r2SCAN molecular dynamics run on HfO2 (hafnium oxide), O primary knock-on atom (PKA), monoclinic baddeleyite structure, a < b < c, β = 99°, bonded to 4 Hf atoms, 192-atom supercell held at 0 K (remark: this method missed its lab check in oxides) finished: mean threshold displacement energy for any lasting damage, over 6 random directions = 29.6 eV, mean displacement threshold energy for Frenkel pair creation, pair not necessarily involving the primary knock-on atom, averaged over 6 random recoil directions = 29.6 eV
r2SCAN molecular dynamics run on SiGe (space group F-43m), Si primary knock-on atom (PKA), with 4 Ge neighbours, 144 atoms per supercell, T = 0 K (remark: not checked against measurements) finished: mean threshold displacement energy for any lasting damage, over 6 random directions = 17.2 eV, minimum threshold displacement energy Ed,min for any permanent damage, over 10 sampled recoil directions = 9.52 eV, mean displacement threshold energy for Frenkel pair creation, pair not necessarily involving the primary knock-on atom, averaged over 6 random recoil directions = 24.9 eV, lowest TDE for a Frenkel defect, not necessarily of the recoiling atom, of 10 directions sampled = 9.52 eV